At the r²SCAN level, P at the (11-24)[1-100] symmetric tilt grain boundary in hcp Ru (number of solute atoms per unit GB area = 1.55 nm⁻²) (remark: this method missed its lab check) shows a strongest-binding-site segregation energy, relative to the most stable site in bulk Ru (negative if bound) of -2.22 eV.